Calculated properties

Compound & System & Functional & Remark & Energy of the molecule beside the bond before it reacts (relative to the free gas and the empty glass) [eV] \\
\hline
SrTiO3 (amorphous) & reaction Ti-O + H2 → Ti-H + H-O of one molecule with one Ti-O bond, at one 1.84 Å bond picked for a low product, with the attacked Ti bonded to 5 O, and the leaving O to 1 Ti and 4 Sr at angles of 89°, 95°, 105° and 159° to the bond & r2SCAN on r2SCAN+rVV10 geometries & not checked against measurements; a learned potential made the glass; other bonds change too; the search is unsure in glasses with a metal & 0.41 \\
organosilicate glass (SiCOH) with one methyl group to each Si (modelled as Si22C22O33H66) & reaction Si-CH3 + CH3OH → Si-OCH3 + CH4 of one molecule with one Si-CH3 bond, at one 1.84 Å bond picked as typical, with the attacked Si bonded to 3 O and 1 C, and the leaving C to 3 H and 1 Si at angles of 110°, 111° and 113° to the bond & rev-vdW-DF2 on r2SCAN+rVV10 geometries & not checked against measurements; the glass is a bond-switching model & -0.13 \\
amorphous SiOₓ with x = 1.75 (modelled as Si40O70) & reaction Si-Si + HBr → Si-Br + H-Si of one molecule with one Si-Si bond, at one 2.32 Å bond picked as typical, with the attacked Si bonded to 3 O and 1 Si, and the leaving Si to 2 O and 2 Si at angles of 106°, 106° and 117° to the bond & rev-vdW-DF2 on r2SCAN+rVV10 geometries & not checked against measurements; the glass is a bond-switching model & 1.84 \\
a-SiOCN (11 at.% H, Si40O40N18C10H14 supercell) & reaction Si-N + HBr → Si-Br + H-N of one molecule with one Si-N bond, attack on Si bonded to 2 O and 2 N, at one 1.69 Å bond chosen for a low-energy TS, the leaving N linked to 1 H and 2 Si with angles of 117° and 135° to that bond & r2SCAN on r2SCAN+rVV10 geometries & not checked against measurements; the glass is a bond-switching model & -0.15 \\